Task: estimate the LAK on r²SCAN geometries result for a Ga atom (bonded to 4 O; 3.52 Å from the defect) at an O vacancy (charge +2; the missing O was bonded to 1 Ga and 2 Zn; nearest metals Ga at 2.2 Å, Zn at 2.4 Å, Zn at 2.6 Å, Ga at 3.2 Å and Ga at 3.5 Å) in amorphous In-Ga-Zn-O (In:Ga:Zn = 1:4:1) (remark: such values missed their lab check; a learned potential made the glass; includes a lasting rearrangement of the glass).
Answer: quadrupole coupling C_Q of ⁷¹Ga -18.7 MHz

Task: estimate the HSE06 on r²SCAN geometries result for a Ga atom (bonded to 4 O; 3.41 Å from the defect) at interstitial H (charge -1; as H on metal; nearest metals Zn at 1.6 Å, Zn at 1.6 Å, Ga at 2.7 Å, Ga at 3.0 Å and Ga at 3.4 Å) in amorphous gallium-zinc oxide (1:1 Ga:Zn) (remark: such values missed their lab check; a learned potential made the glass; usually not the lowest form at this charge; includes a lasting rearrangement of the glass; the sign means little, as η is near 1).
Answer: quadrupole coupling C_Q of ⁷¹Ga -5.9 MHz

Task: estimate the LAK on r²SCAN geometries result for a Ga atom (bonded to 4 O; 3.55 Å from the defect) at interstitial H (charge -1; as H on metal; nearest metals Ga at 1.6 Å, Ga at 2.0 Å, Ga at 3.1 Å, Ga at 3.6 Å and Ga at 3.6 Å) in amorphous form of Ga2O3 (remark: such values missed their lab check; a learned potential made the glass; usually not the lowest form at this charge; the sign means little, as η is near 1).
Answer: quadrupole coupling C_Q of ⁷¹Ga -22.4 MHz

Q: What does r2SCAN give for a Ga atom (bonded to 4 O; 3.21 Å from the defect) at an O vacancy (charge +2; the missing O was bonded to 1 Ga and 2 Zn; nearest metals Zn at 2.0 Å, Ga at 2.0 Å, Zn at 2.2 Å, Ga at 3.2 Å and Zn at 3.2 Å) in amorphous gallium-zinc oxide (1:2 Ga:Zn) (remark: such values missed their lab check; a learned potential made the glass; includes a lasting rearrangement of the glass)?
A: The quadrupole coupling C_Q of ⁷¹Ga is 16.2 MHz and the field-gradient asymmetry η is 0.34.